First-principles data

crystal, symmetry, functional, average volume per atom [Å³ per atom]
trigonal Pd3TeSe5, P3m1, PBE+D3(BJ), 20